Computed values

Fe2Ga3 in P-3m1 / r²SCAN + SOC / MAE/V: 1.26 MJ/m³ / E$_{MAE}$: 0.29 meV per magnetic atom
alpha-ruthenium tetraphosphide, (P_Ru + Ru_P) defect complex, charge: 0 / r²SCAN / formation energy of a close antisite pair: 4.02 eV
CaBi(BO$_3$)$_2$ in R$\bar{3}$ / r²SCAN / electron density-of-states effective mass: 2.8 m0 / 300 K effective density of conduction-band states N$_C$: 1.2e+20 cm^-3 / hole effective mass: 7.3 m0 / hole density-of-states effective mass: 20 m0 / 300 K effective density of valence-band states N$_V$: 2.2e+21 cm^-3 / separation of the two highest valence bands in the VBM spin channel: 0.86 eV
MgV$_4$O$_4$(PO$_4$)$_4$ in P$\bar{1}$ / r²SCAN+U shifted to the HSE06 gap / α$_{dir}$(589 nm): 11 per μm
BaAg$_2$TiO$_4$ in I222 / r²SCAN / Ag RMS displacement per axis at 298 K: 0.130 Å / Ba RMS displacement per axis at 298 K: 0.111 Å / Ti RMS displacement per axis at 298 K: 0.093 Å / O RMS displacement per axis at 298 K: 0.124 Å
Sr$_2$SnS$_3$F$_2$ in Pnma, valence-band holes / r²SCAN + SOC / Seebeck coefficient S at T = 600 K and doping concentration 1e+18 cm⁻³: 736 μV/K / Seebeck coefficient S at T = 600 K and doping concentration 1e+19 cm⁻³: 538 μV/K / Seebeck coefficient S at T = 600 K and doping concentration 1e+20 cm⁻³: 343 μV/K / Seebeck coefficient S at T = 600 K and doping concentration 1e+21 cm⁻³: 169 μV/K
CuAl$_3$P$_2$Se$_2$ in P$\bar{4}$m2 / r²SCAN (remark: signs depend on the cell's orientation) / ionic Pockels coefficient r51: -0.09 pm/V / ionic Pockels coefficient r13: 0.24 pm/V
monoclinic bismuth scandate (010) grown on orthorhombic silver selenate (011) / r²SCAN+rVV10 / work of separation (WoS): 0.83 J/m^2 / dipole-induced potential shift at the interface: -0.87 eV